Simulation summary

1. gaseous TiMeF2, name: difluoro(methyl)titanium: ωB97M-V//ωB97X-D3(BJ) Ti 3d contribution to the orbital from which the electron is removed in vertical ionisation 70 %, Ti 4s contribution to the orbital from which the electron is removed in vertical ionisation 16 %, C 2p contribution to the orbital from which the electron is removed in vertical ionisation 6 %, share of the vertical-ionization hole orbital not accounted for by the isolated atoms' occupied shells 5 %, root-mean-square radius of the orbital emptied on vertical ionisation 1.2 Å
2. gaseous Ti(SH), name: (sulfanyl)titanium: ωB97M-V//ωB97X-D3(BJ) (remark: not a one-electron transition, so may not be a spectrum's first strong band) Ti 3d contribution to the orbital from which the electron is removed in vertical ionisation 91 %, share of the vertical-ionization hole orbital not accounted for by the isolated atoms' occupied shells 5 %, root-mean-square radius of the orbital emptied on vertical ionisation 1.1 Å
3. gaseous TiCl(OH)2, name: chlorodihydroxotitanium: ωB97M-V//ωB97X-D3(BJ) Ti 3d contribution to the orbital from which the electron is removed in vertical ionisation 78 %, Ti 4s contribution to the orbital from which the electron is removed in vertical ionisation 13 %, share of the vertical-ionization hole orbital not accounted for by the isolated atoms' occupied shells 6 %, root-mean-square radius of the orbital emptied on vertical ionisation 1.1 Å
4. gaseous TiCp(NH2), name: amido(cyclopentadienyl)titanium: ωB97M-V//ωB97X-D3(BJ) Ti 3d contribution to the orbital from which the electron is removed in vertical ionisation 64 %, Ti 4s contribution to the orbital from which the electron is removed in vertical ionisation 28 %, root-mean-square radius of the orbital emptied on vertical ionisation 1.5 Å
5. gaseous TiCpMe, name: (cyclopentadienyl)(methyl)titanium: ωB97M-V//ωB97X-D3(BJ) Ti 3d contribution to the orbital from which the electron is removed in vertical ionisation 59 %, Ti 4s contribution to the orbital from which the electron is removed in vertical ionisation 28 %, C 2p contribution to the orbital from which the electron is removed in vertical ionisation 10 %, root-mean-square radius of the orbital emptied on vertical ionisation 1.5 Å
6. gaseous TiClBr, name: bromochlorotitanium: ωB97M-V//ωB97X-D3(BJ) Ti 3d contribution to the orbital from which the electron is removed in vertical ionisation 59 %, Ti 4s contribution to the orbital from which the electron is removed in vertical ionisation 32 %, root-mean-square radius of the orbital emptied on vertical ionisation 1.4 Å